PET-OMat-S (machine-learned potential) predicts that Mo3Sb7 (Im-3m) (at 1 GPa) has a V/N of 22 Å^3/atom.

r²SCAN predicts that Ca$_5$ZnO$_6$ (P$\bar{6}$m2, #187) (-1.5% biaxial strain in the (0001) plane) has an a of 3.889 Å, a cell length c of 14.11 Å, a volumetric mass density of 3.250 g/cm^3, an avg. NN distance r$_{NN}$ of 2.216 Å, a distance from zinc to the closest atom in its first coordination shell of 2.166 Å and a maximum distance from Zn to its first-shell neighbors of 2.245 Å.

SCAN predicts that CaBe2Ge2 (P4/nmm) has an electronic DOS in a window of about ±0.2 eV centered on the Fermi energy of 0.131 states/eV per atom.

PET-OMat-S (machine-learned potential) gives a 2D sheet of FeSe (+3% biaxial strain in its plane) an energy difference ΔE with respect to the unstrained lattice of 10.87 meV/atom and an avg. in-plane σ$_{2D}$ (tension > 0) of 1.607 N/m.